{"formula": "Ge(100)-(2×1) surface with all dimers doubly occupied by Cl (one per dimer atom)", "case": "recoil ejection of GeCl from the surface, group recoil of GeCl at polar 50° from the outward normal, random open azimuth, Ge of the group 2.03 Å below the topmost atom with 3 bonds to surface Ge atoms, 1.28 nm² slab cell, 0 K", "xc": "HSE06 on r2SCAN geometries", "remark": "the same calculation in r2SCAN missed its lab check on differences between elements' cohesive energies", "unrelaxed binding energy of GeCl (cost of removal as a neutral unit, all atoms fixed) [eV]": 4.87}
{"formula": "clean (-111) face of HfO2 in the monoclinic phase", "case": "N atom (in C8H24N4Ta; bonded to 2 C and Ta; N-C 1.46 Å, N-Ta 1.99 Å) of the adsorbed product of the step Ta(NMe2)5 → Ta(NMe2)4* + NMe2*, surface concentration Γ = 0.76 nm⁻²", "xc": "r2SCAN+rVV10", "remark": "the product may have lower forms", "height above the topmost non-hydrogen atom of the adsorbate-free surface [Å]": 3.1}
{"formula": "interstitial O in non-crystalline In-Zn oxide of metal ratio In:Zn = 1:1", "case": "at a site where it rests at charge 0 as a peroxide ion, with O bonded to In at 2.19 Å, In at 2.23 Å, In at 2.30 Å, and O bonded to Zn at 1.99 Å, In at 2.27 Å", "xc": "HISS", "remark": "a learned potential made the glass; not checked against measurements, and a related check on crystals missed; a single hole may be bound too weakly; one site in one model; includes a lasting rearrangement of the glass", "defect correlation energy U_eff [eV]": -1.27}
{"formula": "monoclinic zirconia", "sg": "P21/c", "case": "interstitial vanadium diffusion, path: the lowest for long-range travel along one line, charge +2", "xc": "r²SCAN", "remark": "a rival form or path lies close; not checked against measurements", "activation volume for migration (positive when the barrier increases with pressure) [Å3]": 10.3}
{"formula": "gas-phase reaction CH3CH2SH + SiCl(OSiH3)3 → HCl + Si(OSiH3)3(SCH2CH3)", "case": "second reactant: a molecular model of a chloride; surface modeled: silica", "xc": "transition-state theory with Eckart tunneling on ωB97M-V//ωB97X-D3(BJ)", "remark": "not checked against measurements", "base-10 logarithm of the limiting high-pressure rate constant k_∞ in cm³ molecule⁻¹ s⁻¹ at 100 °C": -32.0, "base-10 logarithm of the limiting high-pressure rate constant k_∞ in cm³ molecule⁻¹ s⁻¹ at 200 °C": -28.8, "base-10 logarithm of the limiting high-pressure rate constant k_∞ in cm³ molecule⁻¹ s⁻¹ at 300 °C": -26.6, "base-10 logarithm of the limiting high-pressure rate constant k_∞ in cm³ molecule⁻¹ s⁻¹ at 400 °C": -25.0}
{"formula": "hydroxylated anatase-phase TiO2 (001), terminal OH site density 4.7 per nm²", "case": "reaction O-H* + TiBr4 → O-TiBr3* + HBr (first ligand exchange), surface supercell of 1.28 nm²", "xc": "ωB97M-V//r2SCAN+rVV10", "remark": "r2SCAN+rVV10 missed its lab check on barriers; a lower path may exist", "E_TS − E(separated reactants) [eV]": -0.11, "ΔE‡_rev (referenced to an intermediate) [eV]": 0.32}
{"formula": "Al2O3 on GaN(0001)", "case": "Ga vacancy (charge -1; spin moment 2 μB; 6.1 Å into the GaN from the interface at the Ga face (0001) of GaN; nearest its centre are N at 2.0 Å, N at 2.1 Å and N at 2.2 Å) in a stack", "xc": "PBEsol on HSE06 geometries", "remark": "atoms' shifts narrowly missed their lab check; one small model of the interface; the glass has partly ordered", "defect-induced initial-state Ga 2p binding-energy shift for one atom 3.1 Å from the defect center (2nd highest value among 3 site types at that distance) [eV]": -0.53, "initial-state Ga 2p core-level shift (CLS) in binding energy due to the defect for a single atom at 3.1 Å from its centre (highest in value of 3 inequivalent sites there) [eV]": -0.36, "defect-induced chemical shift of the gallium 2p binding energy (initial state, one atom, 3rd highest value among 3 environments at 3.2 Å from the defect centre) [eV]": -0.62, "defect-induced initial-state Ga 2p binding-energy shift for one atom 3.2 Å from the defect center (2nd highest value among 3 site types at that distance) [eV]": -0.56, "initial-state Ga 2p binding-energy shift caused by the defect (mean over 5 atoms 3.2 Å from the defect's centre, the highest in value of 3 sorts there) [eV]": -0.41, "initial-state shift in the 1s binding energy of one nitrogen atom caused by the defect centered 3.2 Å away [eV]": -0.26}
{"formula": "non-crystalline Ga2O3", "case": "O atom (of a hydroxyl; neighbours Ga at 1.88 Å (which has 4 O), Ga at 1.96 Å (5 O); H at 0.982 Å; 0.98 Å from the defect) at interstitial H (charge +1; as a hydroxyl; nearest metals Ga at 2.5 Å, Ga at 2.5 Å, Ga at 2.7 Å, Ga at 2.9 Å and Ga at 3.1 Å)", "xc": "r²SCAN", "remark": "not checked against measurements; a learned potential made the glass; without the cell's charged background, about 0.2 eV higher per unit of positive charge; with the core hole its sign may differ", "initial-state contribution to the O 1s binding energy shift from the average over O atoms in the defect-free film [eV]": 1.01, "initial-state ΔBE(O 1s) vs. the same atom without the defect [eV]": 1.54}